| Formula | Symmetry | Case | Functional | Remark | Result |
|---|---|---|---|---|---|
| (-111)-oriented monoclinic HfO2 after surface hydroxylation (2.3 × 10¹⁴ terminal and 2.3 × 10¹⁴ bridging OH groups/cm²) | - | F atom (bonded to Hf of the surface) of reacted SF4 (split into F3S (on O) and F (on Hf)), coverage 0.76 per nm² | PBEsol ΔSCF on r2SCAN+rVV10 geometries | not checked against measurements; other products may be lower | ΔBE F 1s vs. gaseous SF4 reference averaged over 4 F atoms bonded to S -5.02 eV |
| Si0.5Ge0.5(100)-2×1 passivated with one hydrogen atom per dimer atom | - | recoil ejection of SiH from the surface, kick along the outward normal to the group SiH as a whole, which has 2 Si-Si and 1 Si-Ge bonds to the surface and whose Si lies 1.54 Å below the highest atom, 1.22 nm² cell at 0 K | r2SCAN molecular dynamics | not checked against measurements; a weaker kick sends it skimming sideways, and might free it in the end | threshold energy for recoil ejection 9.28 eV; recoil threshold in units of the frozen-atom removal energy 1.34 |
| CH2NHC* → CHNHC* + H* on Co/Si-terminated CoSi2(110) | - | - | r2SCAN+rVV10//rev-vdW-DF2 | the same calculation in rev-vdW-DF2 missed its lab check | forward barrier E_a,fwd, referenced to the adsorbed reactant 0.46 eV |
| H-covered Si(111) with one adatom bound to each topmost Si | - | etch step (*Si)GeH2Cl + H2O(g) → *SiH + GeH2Cl(OH)(g) (H2O breaking the last Ge-Si back bond), 1.15 nm² cell | r2SCAN+rVV10 | - | zero-point contribution to the activation barrier measured from the adsorbed reactant -0.04 eV; zero-point energy correction to the TS energy with respect to the isolated reactants 0.00 eV; zero-point energy term in the adsorption energy of the pre-reaction complex 0.04 eV; ΔE_ZPE (separated reactants → separated products) -0.01 eV |
| low quartz (SiO2) | - | Mg_Si-P_Si complex, net spin 0 μB at charge +1 and 1 μB at charge 0, in a metastable form at charge 0 | HISS | it has rearranged away from the named sites; a lower electronic state was found; such values missed their lab check | E_em for electron capture at q = +1 (vertical, if radiative) 1.00 eV; vertical optical ionization energy, hole to the valence band, initial charge state +1 7.97 eV |
| interstitial Cl in amorphous Ga-Zn oxide (Ga:Zn = 1:5) | - | at a site where it rests at charge -1 as a chloride ion, with Cl bonded to Zn at 2.33 Å, Zn at 2.54 Å, Zn at 2.66 Å, Zn at 2.82 Å, Fermi level at the conduction band minimum, against ½Cl2 | HSE06 (relaxed in HSE06) | a learned potential made the glass; not checked against measurements; one site in one model; includes a lasting rearrangement of the glass | defect formation energy, q = -1 -1.19 eV |
| gas-phase negative ion formation via e⁻ + ZrCl3(O2CH) → ZrCl2(O2CH) + Cl⁻ | - | - | CCSD(T)//ωB97X-D3(BJ) | not checked against measurements | thermochemical threshold at 0 K 1.20 eV |
| the aqueous cleavage of the In-O bond of In(OH)2(H2O)-OZn(OH)(H2O)2 (a cluster model of an oxide of In, Ga, Zn or Sn, such as IGZO or ITO) by oxalic acid | - | 3 further explicit waters, etchant at 1 mol/L, a path on which the metal first binds the new group | PBE0-D3(BJ)/SMD//B3LYP-D4 | this method missed its lab check; the metal has fewer neighbors than in many solids, so may react far more easily than its film; the metal may hold too few waters; ωB97M-V's barriers on metals are below measured ones; forms with a further bridge, which can be much lower, were left out | ΔG‡(25 °C, largest rise from reactants or any earlier minimum) 43.5 kJ mol⁻¹; per-bond log10 TST rate (rate in s⁻¹) for 1 M etchant at T = 25 °C 5.2 |
| amorphous indium-zinc oxide (2:1 In:Zn) | - | O atom (bonded to 2 In and 1 Zn; 3.26 Å from the defect) at an O vacancy with one H 2.5 Å away (charge -1; as H on metal; the missing O was bonded to 4 In; the metals nearest to the vacant site are In at 1.6 Å, In at 1.9 Å, In at 2.4 Å, In at 2.6 Å and Zn at 3.6 Å) | LAK on r2SCAN geometries | such values missed their lab check; a learned potential made the glass; it may ionize in a larger cell; metals trap two of the electrons, and in HSE06 such forms are almost never as stable as charge +1 | ¹⁷O quadrupolar coupling constant C_Q 4.13 MHz |
| Sb diffusion along the Σ11 symmetric tilt grain boundary of fcc Rh with boundary plane (113) and tilt axis [1-10] | - | - | r²SCAN | this method missed its lab check | Q along [1-10] (formation + migration) 2.21 eV; Q along [33-2] (formation + migration) 3.05 eV; minimum activation energy over directions, referenced to bulk diffusion -1.15 eV; segregation-corrected activation energy difference, Q_gb + E_seg − Q_bulk (easiest direction) -1.46 eV |
| 4H-SiC | No. 186 | Si_C-F_i complex, on the quasi-cubic site of C, net spin 1 μB at charge +2 and 0 μB at charge +1, in a metastable form at charge +1 | DD-r2SCAN | one charge is never the lowest (negative U); such values missed their lab check | E_em for electron capture at q = +2 (vertical, if radiative) 2.20 eV; vertical optical ionization energy, hole to the valence band, initial charge state +2 1.30 eV |
| Nb2 cluster on Ir(111) | - | lowest form found, unreacted with the surface | r2SCAN+rVV10 | this method missed its lab check | energy gain per atom on clustering of isolated adatoms (positive if clustering is favorable) -0.27 eV; binding energy of one atom to the rest of the adsorbed cluster, relative to an isolated adatom (positive if bound) -0.53 eV; per-atom energy with the bulk metal as zero -0.06 eV; mean adsorption energy per atom relative to free atoms (positive = exothermic) 6.82 eV |
| wurtzite AlN | - | point defect Re_Al, net spin 0 μB at charge 0 and 1 μB at charge -1, in a metastable form at charge -1 | DD-r2SCAN + one-dimensional multiphonon theory with HSE06 coupling | such values missed their lab check badly, and real capture can be far faster | electron capture cross section by direct multiphonon emission at room temperature for the defect in charge state 0 1.7e-17 cm² |
| (001)-oriented polar orthorhombic HfO2 (space group Pca2_1) between short-circuited titanium-terminated TiN(111) electrodes | - | 10 cation planes thick, rock-salt TiN strained to fit the film, abrupt single-domain model, polarization counted from cubic fluorite | TASK on r2SCAN+rVV10 geometries | not checked against measurements | out-of-plane internal field E_int in the film (positive if parallel to the polarization) 0.3 MV/cm |
| Sb2Te3 | - | knocked-on tellurium atom, tetradymite structure, bonded to 3 Sb, 140-atom cell at 0 K, at r2SCAN+rVV10's lattice, kicked along [-1 0.34 0.66 -0.45], 100° from pointing at a bonded neighbour, on a line that passes 1.7 Å from the Te atom 3.5 Å ahead, one trajectory after a recoil of 17.2 eV | RPBE on r2SCAN geometries | not checked against measurements | stored energy E_stored of the displacement damage after structural relaxation 2.59 eV |
| zincblende GaP | No. 216 | Te_P-V_Ga complex, charge -1, spin 1/2, about Cs symmetry | r2SCAN on HSE06 geometries | - | net unpaired spin on all gallium atoms combined 0.07 electrons; net unpaired spin on all phosphorus atoms combined 0.92 electrons; net unpaired spin on all tellurium atoms combined 0.01 electrons |
| Ru(C6H6) + HF → RuH(C6H6)F (gas phase, oxidative addition) | - | - | CCSD(T)//ωB97X-D3(BJ) (ωB97X-V for some structures) | the same calculation in ωB97M-V missed its lab check on transition metals' reaction enthalpies | enthalpy of reaction at 298 K -165.5 kJ mol⁻¹ |
| amorphous indium-zinc oxide (1:3 In:Zn) | - | Zn atom (bonded to 3 O; 3.48 Å from the defect) at an O vacancy holding one H (charge +1; as H on metal; the missing O was bonded to 1 In and 3 Zn; nearest metals Zn at 2.0 Å, Zn at 2.1 Å, In at 2.4 Å, Zn at 2.8 Å and Zn at 3.4 Å) | HSE06 on r2SCAN geometries | such values missed their lab check; a learned potential made the glass | C_Q (e²qQ/h) of ⁶⁷Zn 54.9 MHz |
| interstitial O near the interface of amorphous Al2O3 on amorphous SiO2 | - | 2.6 Å into the amorphous Al2O3 from interface 1, bonded to 1 Al + 1 Si at charge +1, bonded to 1 Al + 1 Si at charge -2 | TASK | one site in one model; shallow levels aren't counted; includes a wider rearrangement of the stack; the defect moves or rebonds away from this site; its depth differs with its charge | stable charge state at the VBM of amorphous Al2O3 -1 e; most stable charge state when E_F lies at the CBM of a-Al2O3 -2 e |
| reaction Ru(C6H6)(tmm)* → Ru(tmm)* + C6H6* on Ru(0001) precovered with 10.1 H per nm² | - | 1.59 nm² cell, tmm: trimethylenemethane | r2SCAN+rVV10//rev-vdW-DF2 | the same calculation in rev-vdW-DF2 missed its lab check on clean surfaces' barriers; the search may have missed a lower arrangement of the layer; DFT didn't follow the whole path | forward barrier E_a,fwd, referenced to the adsorbed reactant 1.07 eV |
| CF adsorbed on hydroxylated anatase TiO2(001), with 4.7 terminal OH per nm² | - | coverage 0.78 per nm², intact | HSE06-D3//r2SCAN+rVV10 | not checked against measurements; the program warned about an electronic state; a self-trapped state could be lower; the gap nearly closes, so it's sensitive to the cell and method; the real surface's reconstruction is left out; at best metastable, as a reacted form is lower in r2SCAN+rVV10; a bond of the surface opens | electronic adsorption energy ΔE_ads, exothermic negative -3.00 eV |
| outward diffusion of N at the Si-terminated hexagonal MoSi2(10-11) surface | - | the most weakly bound atom of an adsorbed layer of 9.8 N atoms/nm² (7 per cell), with the others left on the surface, from its most stable site 2.15 to 4.3 Å deep to that up to 2.15 Å deep | BEEF-vdW on rescaled rev-vdW-DF2 geometries | not checked against measurements; the layer reconstructs the surface, and other reconstructions may be lower; a whole plane shifted sideways, so it may depend on the slab's size; not the effective barrier, as the route passes a lower minimum that would trap the atom | saddle-point energy relative to the initial site, ZPE not included 0.22 eV |
| extra hydrogen atom in an interstitial position near the boundary between Al2O3 (amorphous) and WSe2 (monolayer) | - | 0.4 Å into the monolayer WSe2 from interface 2, bonded to 1 O at charge +1, bonded to 1 Al at charge -1 | TASK | one site in one model; shallow levels aren't counted; includes a wider rearrangement of the stack; its depth differs with its charge | charge state of lowest formation energy for E_F at the WSe2 monolayer VBM 1 e; lowest-energy charge state when the Fermi level is at the conduction band edge of the WSe2 monolayer -1 e |
| gaseous SiHFBr2 | - | name: dibromofluorosilane | binary-encounter-Bethe (BEB) theory on G0W0 levels//ωB97X-D3(BJ) | not checked against measurements | total electron-impact ionization cross section at 100 eV 11.5 Å²; total electron-impact ionization cross section at 200 eV 8.95 Å²; total electron-impact ionization cross section at 500 eV 5.18 Å²; total electron-impact ionization cross section at 1000 eV 3.13 Å² |
| wurtzite GaN | No. 186 | As_N-Be_Ga complex, charge +1, atom: N with 1 Be at 1.74 Å, 2 Ga at 2.02 Å and 1 As at 2.22 Å, 1.7 Å from the defect | HSE06 ΔSCF on r2SCAN geometries | such values missed their lab check | N 1s BE shift vs. pristine crystal 1.04 eV |
| WSSe bilayer undergoing AbA BcB → AbA CaC interlayer sliding, layers S-W-Se (lower) and Se-W-S (upper) counted from the bottom | - | under a vertical pressure of 4 GPa, sites lettered from the bottom, anions in capitals | LDA | not checked against measurements | fixed lattice constant (a = a_monolayer) 3.191 Å; shift in the vacuum electrostatic potential step, Δ(V_above − V_below) 187.9 mV; switchable 2D polarization (half the absolute change in out-of-plane dipole moment per unit area) 0.832 pC/m; activation energy for interlayer sliding 42.97 meV per unit cell; barrier height per unit area along the sliding path 4.873 meV/Å^2; peak interlayer shear stress τ_max 1335 MPa |
| a single Ni adatom at a B step (with a triangular microfacet) of Mg(0001) | - | - | transition-state theory on r2SCAN+rVV10 | this method missed its lab check on barriers; the adatom is metastable, as it's lower once it enters or rearranges the surface; the prefactor is assumed, and may be tenfold off; only a scale, as the barrier is under 3 kT | exchange-mediated step-descent rate per path, 25 °C 7.5e+11 s⁻¹; exchange-mediated step-descent rate per path, 100 °C 9.7e+11 s⁻¹; exchange-mediated step-descent rate per path, 250 °C 1.3e+12 s⁻¹; exchange-mediated step-descent rate per path, 400 °C 1.5e+12 s⁻¹ |
| amorphous gallium-zinc oxide (2:1 Ga:Zn) | - | Ga atom (bonded to 5 O; 3.97 Å from the defect) at an O vacancy (charge +2; the missing O was bonded to 2 Ga and 1 Zn; nearest metals Zn at 2.2 Å, Ga at 2.9 Å, Ga at 3.4 Å, Ga at 3.4 Å and Zn at 3.4 Å) | r²SCAN | not checked against measurements; a learned potential made the glass; includes a lasting rearrangement of the glass; without the cell's charged background, about 0.2 eV higher per unit of positive charge; with the core hole its sign may differ | Ga 1s binding energy shift in the initial-state approximation, relative to the Ga mean in the pristine film 0.03 eV; Ga 1s binding energy shift in the initial-state approximation, relative to the same atom without the defect -0.43 eV |
| t-ZrO2 (101) slab in vacuum (P42/nmc, 6 cation layers) | - | indexed on a 3.6 × 3.6 × 5.2 Å cell, bare, doped with 1 Al for Zr and 1 F for O per 45 Å² cell, dopants in the middle layers | LDA on r2SCAN+rVV10 geometries | not checked against measurements | dopant solution energy per Al atom, referenced to α-Al2O3 and HF consumed and monoclinic ZrO2 and H2O released 0.270 eV per Al; absolute change in vacuum-level offset upon doping 0.04 eV |
| one Zr atom on free-standing monolayer 1H-MoSe2 with a vacancy of one Mo and all its six Se neighbours | - | where it lands | r2SCAN+rVV10 | - | Bader charge of Zr 1.71 e; m_Hirshfeld(Zr) 0.01 Bohr magnetons; total magnetic moment 2 Bohr magnetons; minimum Zr–Se distance 2.73 Å; minimum Zr–Mo distance 3.21 Å |
| amorphous 10:1:1 indium-gallium-zinc oxide | - | In atom (neighbours O at 2.06, 2.08, 2.12, 2.15 and 2.49 Å; nearest metal In at 3.17 Å; 3.2 Å from the defect) at interstitial H (charge +1; as a hydroxyl; nearest metals In at 2.5 Å, In at 2.6 Å, In at 2.6 Å, In at 2.7 Å and In at 3.2 Å) | LAK ΔSCF on r2SCAN geometries | not checked against measurements; a learned potential made the glass; without the cell's charged background, about 0.2 eV higher per unit of positive charge | In 3d core-level binding energy shift relative to the In average in the defect-free film 0.27 eV |
| clean Cu(100) single-crystal surface | - | ordered monolayer of the thiol C7H8S (R-SH → RS* + ½ H2, R = benzyl) | r2SCAN+rVV10 on rev-vdW-DF2 geometries | not checked against measurements; without the metal adatoms that real thiolates bind; a small difference, which magnifies errors | incremental reaction energy per added molecule (3.94 → 4.51 nm⁻², negative if exothermic) -1.6 eV; incremental reaction energy per added molecule (4.51 → 5.26 nm⁻², negative if exothermic) -1.1 eV |